* dangling bond of O3≡Ge• type near the Ge(001)/GeO2 interface, 3.7 Å into the amorphous GeO2 from interface 2, total charge 0, reaction: Ge• + NH3 → Ge-NH2 + H: HSE06 (remark: one path at one site in one model; the bonds that change differ from those named; an end point may not be fully relaxed; not checked against measurements) energy of the transition state with respect to the neutral dangling bond plus free NH3 1.48 eV
* substrate-free film of 4 cation layers cut parallel to (0001) from a wurtzite-type GaN crystal (P63mc), 2×2 slab, positive and negative faces covered with OH⁻ and H⁺, respectively, at 3 per 35 Å² each: r²SCAN+rVV10 (remark: not checked against measurements) specific surface energy (mean of both faces, relative to the crystal and free H2O at 0 K) 0.31 J m-2, energy relative to bulk wurtzite (P63mc) and isolated H2O at 0 K 86.0 meV per cation
* In-Ga-Zn oxide (amorphous, 1:1:2 metal atomic ratio), O atom (bonded to 1 In and 3 Zn; 3.09 Å from the defect) at interstitial H (charge +1; as a hydroxyl; nearest metals Ga at 2.3 Å, Zn at 2.4 Å, Ga at 2.7 Å, Zn at 2.9 Å and Ga at 3.6 Å): r2SCAN (remark: not checked against measurements; a learned potential made the glass; without the cell's charged background, about 0.2 eV higher per unit of positive charge; with the core hole its sign may differ) O 1s binding energy shift in the initial-state approximation, relative to the O mean in the pristine film 0.00 eV, ΔEB(O 1s, initial state) with respect to the same site in the defect-free cell -0.35 eV
* the gas-phase reaction ZrF3 → ZrF2 + F: a collision-limit estimate on r²SCAN-D4//PBE0-D3(BJ) (remark: not checked against measurements; a ground state's spin is unsure) upper-bound log10 k(p→∞) at 200 °C, with k in s⁻¹ -56.8, upper-bound log10 k(p→∞) at 300 °C, with k in s⁻¹ -43.9, upper-bound log10 k(p→∞) at 400 °C, with k in s⁻¹ -34.9
* the reaction RuO2* → RuO* + O* on Ru(0001) precovered with 3.9 O per nm², 1.02 nm² cell: rev-vdW-DF2 (remark: this method missed its lab check on clean surfaces' barriers; the layer rearranges into a higher form than its reference, and a lower one may exist) activation energy from the adsorbed reactant 0.51 eV, Ea of the reverse step, with the products adsorbed apart as the reference 0.32 eV
* isolated system of one neutral cadmium atom and one neutral barium atom, vs. Ecm, classical scattering on the repulsive part of V(r), lowest state found: scalar-relativistic MP2 (remark: not checked against measurements; less sure, as one determinant describes the pair poorly) cross section for momentum transfer at an energy of 100 eV 5.69 Å², cross section for momentum transfer at an energy of 300 eV 3.64 Å², cross section for momentum transfer at an energy of 1000 eV 2.09 Å², cross section for momentum transfer at an energy of 3000 eV 1.12 Å²
* I2 adsorbed on Si-terminated tetragonal MoSi2(112): RPBE//rev-vdW-DF2 (remark: the same calculation in rev-vdW-DF2 missed its lab check on binding energies) harmonic free energy of adsorption at 10 Pa and 200 °C 0.37 eV, harmonic free energy of adsorption at 10 Pa and 300 °C 0.60 eV, harmonic free energy of adsorption at 10 Pa and 400 °C 0.82 eV
* gaseous Ge(OH)2, name: dihydroxogermanium: ωB97M-V without VV10//ωB97X-D3(BJ) (remark: not checked against measurements) orientationally averaged static electronic polarizability 6.01 Å^3